{"compound": "KVCl6", "space_group": "F-43m", "method": "SCAN+rVV10", "remark": "doubtful", "m_e* [m_0]": 2.31}
{"compound": "In4Se5S3", "space_group": "Cm", "method": "HSE06+D3(BJ)", "m_e* [m_0]": 0.21}
{"compound": "MgCdZn2Te4", "space_group": "R3m", "method": "LDA", "m_e* [m_0]": 0.08}
{"compound": "Ag2Zn2AlGaTe6", "space_group": "P1", "method": "r2SCAN", "m_e* [m_0]": 0.12}
{"compound": "LiAg3ZrSe4", "space_group": "P-43m", "method": "PBEsol", "m_e* [m_0]": 0.25}
{"compound": "Rb2RhCo2S4", "space_group": "Fmmm", "method": "PBEsol", "m_e* [m_0]": 1.56}
{"compound": "BaSr5ZrO8", "space_group": "Immm", "method": "PBEsol", "m_e* [m_0]": 0.65}
{"compound": "B2TeSeS2", "space_group": "P-1", "method": "r²SCAN+D3(BJ)", "remark": "doubtful", "m_e* [m_0]": 1.34}
{"compound": "CaBiBS4", "space_group": "C2/m", "method": "GLLB-SC", "remark": "doubtful", "m_e* [m_0]": 0.48}
{"compound": "InAl3Ga2Se5S", "space_group": "Cm", "method": "mBJ", "remark": "doubtful", "m_e* [m_0]": 0.47}
{"compound": "La2BiSbO8", "space_group": "C2", "method": "TM", "m_e* [m_0]": 0.48}
{"compound": "Li2TeI6", "space_group": "R-3", "system": "two-dimensional (2D) nanosheet, thickness 1 layer", "method": "r²SCAN+D3(BJ)", "remark": "doubtful", "m_e* [m_0]": 2.34}